Calculated properties

At the PET-OMat-S (machine-learned potential) level, rhombohedral Mg4PtPd2Ag (R-3m, No. 166) shows a shear modulus (Hill average) of 18.07 GPa, a Young's modulus (Hill average) of 50.75 GPa, an elastic constant C11 of 144.8 GPa, an elastic constant C12 of 69.80 GPa, an elastic constant C13 of 51.20 GPa and an elastic constant C33 of 158.5 GPa.

According to r2SCAN, trigonal Sr3Ag2Zn2As4 (P-3m1, No. 164) has a volume of 24 Å³ per atom.

At the SG4 level, orthorhombic InGa3P2Sb2 (Cmm2, No. 35) shows a volume of 25 Å³ per atom.

According to PBEsol, trigonal Ti3CrAl2C2 (P3m1, No. 156) (remark: doubtful: the average over energy may be far from the value at the Fermi level itself, and can even change the other way) has a density of states within about 0.2 eV of the Fermi level of 0.432 states/eV per atom.

At the r2SCAN level, cubic Pb2ZrTaO6 (Fm-3m, No. 225) shows an energy of formation of -2.5 eV per atom.

According to v2-sregTM, tetragonal GdCdAsO (P4/nmm, No. 129) (remark: doubtful) has a mean electron mass of 0.18 electron masses.

At the PBEsol level, hexagonal CeFe2Al3 (P6/mmm, No. 191) (remark: not the ground state) shows an energy of formation of -0.3 eV per atom.

At the LDA level, trigonal FePtSe (P-3m1, No. 164) (keeping the FeNiSe lattice) shows a net moment of 0.3 μB per atom.

At the r2SCAN+D3(BJ)-ATM level, triclinic C4Br4S3 (P-1, No. 2) (-0.75% (010) biaxial strain) shows an energy relative to the unstrained cell of 0.154 meV/atom and a mean in-plane stress, positive in tension of -0.162 GPa.

According to HSE06, cubic Rb2CoF6 (Fm-3m, No. 225) has a net moment of 0.1 μB per atom.

According to PET-OMat-S (machine-learned potential), monoclinic Pb6STe5 (C2/m, No. 12) (+1% (010) biaxial strain) has a volume of 34 Å³ per atom.

According to LDA, rhombohedral Zr2TiS3Se3 (R3, No. 146) (remark: doubtful: it includes the strain energy of another functional's geometry) has an energy of formation of -1.4 eV per atom.